- amorphous mixed oxide of indium, gallium and zinc in the atomic proportions 1:2:1, Ga atom (bonded to 5 O; 2.41 Å from the defect) at interstitial H (charge -1; as a hydroxyl; nearest metals Ga at 2.4 Å, Ga at 2.4 Å, In at 2.8 Å, Ga at 2.9 Å and Ga at 3.0 Å): LAK on r²SCAN geometries (remark: such values missed their lab check; a learned potential made the glass; it may ionize in a larger cell; metals trap two of the electrons, and in HSE06 such forms are almost never as stable as charge +1; includes a lasting rearrangement of the glass) ⁷¹Ga C_Q 26.3 MHz
- wurtzite AlN (P63mc), C on N's site next to Sc on Al's site, charge 0, spin 1/2, about C3v symmetry, nucleus: C with 3 Al at 1.94 to 1.95 Å and 1 Sc at 2.12 Å, part of the defect and with the most spin: r²SCAN on HSE06 geometries (remark: in a test radical the isotropic part was over 25% off the all-electron value) isotropic HFCC for ¹³C 87.4 MHz, axial component b of the carbon-13 hyperfine tensor (A∥ = a + 2b) 62.3 MHz
- clean Ir(111), Co atom (bonded to 4 C, and to Ir of the surface) of intact adsorbed dicobalt hexacarbonyl tert-butylacetylene, coverage 0.63 per nm²: PBEsol ΔSCF on r²SCAN+rVV10 geometries (remark: not checked against measurements; partly dissociated, with a bond stretched by over 18%; at best metastable, as a reacted form is lower; less sure for a transition metal in a compound) core-level Co 2p3/2 binding-energy shift (relative to Co bonded to 5 C and Co in gaseous CCTBA, after adding the adsorbate-free surface's work function) -2.41 eV
- substitutional C on an O site near the amorphous HfO2/amorphous InGaZnO4 interface, 1.0 Å into the amorphous InGaZnO4 from interface 2: HISS (remark: one site in one model; a metastable level in HSE06; the glass itself may hold the carrier; includes a wider rearrangement of the stack; the same calculation in HSE06 missed its lab check) E_t − E_v (+5/+4), a-InGaZnO4 2.85 eV, E_t − E_v (+3/+2), a-InGaZnO4 3.41 eV, E_t − E_v (+2/+1), a-InGaZnO4 3.49 eV
- gaseous RhHF2, name: difluorohydridorhodium: G0W0@ωB97X-D3(BJ)//ωB97X-D3(BJ) (remark: not checked against measurements) ionization energy of occupied level 7, counted from the highest, degenerate levels grouped 14.5 eV, ionization energy of occupied level 8, counted from the highest, degenerate levels grouped 14.7 eV, ionization energy of occupied level 9, counted from the highest, degenerate levels grouped 14.8 eV, ionization energy of occupied level 10, counted from the highest, degenerate levels grouped 14.9 eV, ionization energy of occupied level 11, counted from the highest, degenerate levels grouped 15.1 eV, ionization energy of occupied level 12, counted from the highest, degenerate levels grouped 15.2 eV
- O dangling bond (backed by three Hf) with F in place of the O near the interface of amorphous HfO2 on monolayer WS2, 1.5 Å into the amorphous HfO2 from interface 2: HSE06+D3(BJ) (remark: one site in one model; shallow levels aren't counted) charge state stable throughout the bandgap of single-layer WS2 0.00 e
- amorphous oxide of In and Ga in the atomic ratio 2:1, O atom (bonded to 2 In and 2 Ga at 1.90 to 2.30 Å), defect-free, quenched sample 5: r2SCAN meta-GGA (remark: such values missed their lab check; a learned potential made the glass; the sign means little, as η is near 1) ¹⁷O QCC (C_Q) 1.97 MHz, EFG asymmetry parameter η 0.95
- CH2C(CH)CH2/Ni2Al3(10-11) (Al-terminated): r²SCAN+rVV10//rev-vdW-DF2 (remark: the same calculation in rev-vdW-DF2 missed its lab check) formation energy w.r.t. CH4(g) + H2(g) 3.18 eV
- BN (F-43m), vanadium (V, which isn't a vacancy) on B's site, charge 0, spin 1, about Td symmetry, nucleus: N with 4 B at 1.54 to 1.57 Å, 3.98 Å from the atom with the most spin, mean of 12 alike: r²SCAN on HSE06 geometries (remark: in a test radical the isotropic part was over 25% off the all-electron value) isotropic hyperfine parameter A_iso of ¹⁴N 0.44 MHz, axial part b of the ¹⁴N hyperfine interaction (A∥ = a_iso + 2b) 0.10 MHz
- ring fragment cyclo[C(CH2)CHCHCHCH] on Si-terminated ZrSi2(021), axes c < a < b: rev-vdW-DF2 (remark: this method missed its lab check) binding energy to the surface (negative if bound) -2.32 eV, formation energy w.r.t. CH4(g) + H2(g) 5.52 eV
- Mn_Pt in free-standing monolayer 1T-PtSe2: HSE06 hybrid DFT (remark: depends on the cell's size; such values missed their lab check) (+1/0) donor level above the valence band -0.19 eV, (+1/0) donor level below the conduction band 2.17 eV, Fermi-level position of the +1/0 charge-state transition, with the vacuum level as zero -6.33 eV
- ZnO, Te(O) center, charge +1, spin 1/2, about C1 symmetry, nucleus: O with 4 Zn at 1.94 to 2.00 Å, 3.37 Å from the atom with the most spin: DD-PBE0 on HSE06 geometries ¹⁷O A_iso -18.2 MHz, electron–nuclear dipolar coupling constant T for ¹⁷O (A∥ = A_iso + 2T) -9.54 MHz, eQV_zz/h at the ¹⁷O nucleus -0.94 MHz, integrated spin magnetization in the atom's Voronoi volume 0.059 electrons
- one-electron reduction of aqueous [Cu(C3H5O3)(H2O)4]⁺ to neutral [Cu(C3H5O3)(H2O)2] with release of 2 H2O, ligand, in any protonation state: L-lactate: r²SCAN-D4/SMD//B3LYP-D4 with 12 explicit outer waters (remark: the method's mean absolute error on like measurements is 0.30 V) standard electrode potential vs SHE 0.06 V
- reaction Rh(CH2CHCHCH2)(Cp)* → Rh(CH2CHCHCH)(Cp)* + H* on Rh(111) precovered with 12.7 H per nm², 1.57 nm² cell: r²SCAN+rVV10//rev-vdW-DF2 (remark: the same calculation in rev-vdW-DF2 missed its lab check on clean surfaces' barriers; the slab's lower magnetic state isn't used) apparent activation energy relative to the gas-phase reactant -1.21 eV
- polar orthorhombic (Pca21) Hf0.25Zr0.75O2 with Ga on 12.5% of the cation sites and compensating vacancies on 3.12% of the O sites, stress-free, one quasi-random Zr21Hf7Ga4O62 cell, single domain, axis 1 the long one and 3 along the polarization as counted from fluorite: HSE06 hybrid DFT (remark: not checked against measurements; the polar phase is strongly distorted) effective thin-film piezoelectric constant d33,f, clamped in plane, along c -3.75 pm/V
- HfO2 (Pca21), Si on Hf's site next to Ti on Hf's site, charge -3, spin 3/2, about C1 symmetry, nucleus: Si with 3 O at 1.67 to 1.70 Å, part of the defect, 3.24 Å from the atom with the most spin: PBEsol on HSE06 geometries (remark: a state with opposed spins is lower; the ground state is unsure; the electron may be partly the host's own) integrated spin magnetization in the atom's Voronoi volume 0.561 electrons
- GaAs, (H(i) + Mg(Ga)) complex, charge -1, spin 1/2, about Cs symmetry, nucleus: Mg with 1 H at 2.08 Å and 4 As at 2.53 to 2.58 Å, part of the defect, 2.08 Å from the atom with the most spin: r²SCAN on HSE06 geometries (remark: this charge is never the stable one; not fully relaxed; the isotropic part lacks core polarization) ²⁵Mg Fermi contact term a_iso -3.02 MHz, axial component b of the ²⁵Mg hyperfine tensor (A_∥ = A_iso + 2b) -0.39 MHz
- glassy Ga2O3, Ga atom (bonded to 5 O; 3.96 Å from the defect) at interstitial H (charge -1; as a hydroxyl; nearest metals Ga at 2.3 Å, Ga at 2.3 Å, Ga at 2.4 Å, Ga at 2.5 Å and Ga at 2.9 Å): r2SCAN meta-GGA (remark: such values missed their lab check; a learned potential made the glass; metals trap two of the electrons; includes a lasting rearrangement of the glass) ⁷¹Ga C_Q -23.1 MHz, EFG asymmetry parameter η 0.25
- TiC (Fm-3m), interstitial Cd: RPBE on r²SCAN geometries (remark: not checked against measurements; it pushes an atom of C off its site) dissolution energy of Cd, referenced to bulk Cd 8.11 eV
- amorphous oxide of In and Ga in the atomic ratio 1:1, O atom (of a hydroxyl; neighbours Ga at 1.92 Å (which has 4 O), In at 2.15 Å (4 O); H at 0.987 Å; 0.99 Å from the defect) at an O vacancy holding two H (charge +2; as one H on metal and a hydroxyl; the missing O was bonded to 3 In and 1 Ga; nearest metals In at 2.0 Å, In at 2.2 Å, Ga at 2.4 Å, In at 2.8 Å and In at 3.8 Å): LAK on r²SCAN geometries (remark: such values missed their lab check; a learned potential made the glass) ¹⁷O QCC (C_Q) 7.20 MHz, EFG asymmetry parameter η 0.40
- amorphous InGaZnO4 of low density (4.75 g/cm³), In atom (neighbours O at 2.05, 2.11, 2.19, 2.23 and 2.34 Å; H at 2.13 Å; nearest metal Zn at 3.01 Å; 2.13 Å from the defect) at an O vacancy holding one H (charge 0; as H on metal; the missing O was bonded to 2 In and 1 Zn; nearest metals In at 2.1 Å, Zn at 2.2 Å, In at 2.4 Å, Ga at 3.1 Å and Ga at 3.8 Å): HSE06 on r²SCAN geometries (remark: a learned potential made the glass; it may ionize in a larger cell; this form is never the stable one in HSE06) spin-up minus spin-down s-electron count in the atomic PAW sphere 0.006 electrons, α minus β p-electron population in the atom's PAW sphere 0.006 electrons, atomic d spin population ρ_d within the PAW radius 0.002 electrons
- HfSiO4 (I4_1/amd), (Y(Hf) + La(Hf)) complex, charge 0, spin 1, about C1 symmetry, nucleus: Hf with 8 O at 2.03 to 2.29 Å, 2.09 Å from the atom with the most spin: DD-PBE0 on HSE06 geometries (remark: the defect's images may have set the spin's place) integrated spin magnetization in the atom's Voronoi volume -0.013 electrons
- reaction Ru(dmbd)(CO)3* → Ru(dmbd)(CO)2* + CO* on Al-terminated RuAl(100) precovered with 6.2 CH3 per nm², 1.61 nm² cell, dmbd: 2,3-dimethylbutadiene: r²SCAN+rVV10//rev-vdW-DF2 (remark: the same calculation in rev-vdW-DF2 missed its lab check on clean surfaces' barriers; the barrier may be too high, as the path starts above the reactants' lowest state; a lower path may have been missed; DFT didn't follow the whole path) activation energy (E_a) relative to the adsorbed reactant state 1.27 eV, apparent activation energy relative to the gas-phase reactant 0.43 eV
- rutile SnO2, (Ga(Sn) + F(O)) complex, charge +1, spin 1/2, about Cs symmetry, nucleus: F with 2 Sn at 2.14 to 2.15 Å and 1 Ga at 2.36 Å, part of the defect, 3.17 Å from the atom with the most spin: DD-PBE0 on HSE06 geometries isotropic ¹⁹F hyperfine coupling constant -4.32 MHz, ¹⁹F axial hyperfine parameter (A∥ − a_iso)/2 1.27 MHz, integrated spin magnetization in the atom's Voronoi volume -0.001 electrons
- Sn substituting for Ta in amorphous TaB2, mean over sites: r2SCAN meta-GGA (remark: a learned potential made the glass) Sn Bader charge 0.80 e, volume assigned to tin by Bader partitioning of the charge density 14.9 Å3, Sn magmom 0 μ_B, NN distance around Sn 2.30 Å
- Sb2Te3, Te PKA, tetradymite structure, bonded to 3 Sb, 140-atom cell at 0 K, at r2SCAN+rVV10's lattice, kicked along [0.93 -1 0.07 -0.01], 36° from pointing at a bonded neighbour, on a line that passes 1.8 Å from the Sb atom 2.4 Å ahead, one trajectory after a recoil of 8.29 eV: PBEsol on r²SCAN geometries (remark: not checked against measurements) trajectory's peak potential energy above that of the defect-free crystal 5.62 eV
- the reaction HCOOH* → CHOH* + O* on Ru(0001) precovered with 1.9 chd per nm², 1.59 nm² cell, chd: 1,3-cyclohexadiene: optB88-vdW//rev-vdW-DF2 (remark: the same calculation in rev-vdW-DF2 missed its lab check on clean surfaces' barriers; the clean surface's cell may differ in width) change in transition-state energy from the clean surface, with both energies relative to the gas 0.09 eV
- interstitial F in amorphous In-Ga-Zn oxide (In:Ga:Zn = 4:1:1): HISS (remark: a learned potential made the glass; not checked against measurements; a lower hop is often missed; one hop doesn't show how mobile it is) site-to-site σ of the lowest single-hop barrier, F moving in charge state -1 0.47 eV
- Zn substituting for Ta in amorphous Cu50Ta50, mean over sites: r2SCAN meta-GGA (remark: not checked against measurements; a learned potential made the glass; only 2 sites gave a value) substitution energy relative to bulk Zn and bulk Ta 0.27 eV
- nitrogen-vacancy–hydrogen complex near the interface of Si3N4-capped polar Al0.25Ga0.75N, 1.4 Å into the Al0.25Ga0.75N from interface 1, the metal face, (0001), of Al0.25Ga0.75N against Si3N4: r2SCAN meta-GGA (remark: one site in one model; the passivant doesn't stay bonded at the defect; its depth differs with its charge; the same calculation in HSE06 missed its lab check) thermodynamic charge transition level ε(+2/+1) referenced to the Al0.25Ga0.75N valence band maximum 2.14 eV, thermodynamic charge transition level ε(+1/0) referenced to the Al0.25Ga0.75N valence band maximum 2.18 eV
- Mo at the Σ27 (115)[1-10] symmetric tilt grain boundary in fcc Cu, most stable site, one solute atom per 1.00 nm²: r2SCAN meta-GGA minimum Mo-Cu distance from the solute 2.55 Å, Q_Bader(Mo solute) 0.59 e, Hirshfeld-projected local moment on the Mo impurity atom 0.97 μ_B, site volume of the Mo solute from Voronoi tessellation 13.1 Å3
- hydroxylated monoclinic ZrO2(001), with 7.5 bridging OH per nm², surface O atom (bonded to 2 Zr, and to Hf of the adsorbate; 0.7 Å below the adsorbate-free surface's top heavy atom) beside the adsorbed product of the step O-Hf(C5H5)(NMe2)2* + H2O → O-Hf(C5H5)(NMe2)(OH)* + HNMe2 (earlier: HfCp(NMe2)3 binds at O-H and loses NMe2 as HNMe2), coverage 0.93 per nm²: HSE06 ΔSCF on r²SCAN+rVV10 geometries (remark: its lab check passed, but had no case like this; the product may have lower forms) O 1s binding energy (referenced to the vacuum level of the adsorbate-free surface, calibrated to one measured line) 534.63 eV, O 1s CLS relative to the substrate component -0.42 eV